Simulation summary

HSE06 hybrid DFT predicts that an Al substitutional on Cu in MoCuO$_{4}$-III (1 out of 4) (remark: not the ground state; doubtful: the run may have ended in a false, metastable or unconverged electronic or spin state) has a calculated largest energy gap near the Fermi level of 1.921 eV, a calculated energy separation between the highest filled and lowest empty states of 0.000 eV and a largest atomic spin magnetic moment of 0.649 Bohr magnetons.